First-principles data

hybrid DFT (HSE06) gives a Cl-on-S substitution in Hg3 S1 Se1 Te1 [Imm2, no. 44] (1 in 5) a calculated E_gap (HOMO-LUMO) of 0.000 eV. DFT (r2SCAN) predicts that Al1 Cu3 Ti2 [Cmmm, no. 65] has a volume per atom of 14 Å3/atom. DFT (PBEsol) predicts that the (100) face of Cr1 I3 Rb1 [C2/m, no. 12] (20.4 Å film) has an electron work function of 3.6 eV. DFT (LDA) predicts that As5 P3 [P1, no. 1] (remark: doubtful: it relaxed to a cell whose proportions differ from the given one's by over 8%) has a bulk modulus K of 40 GPa.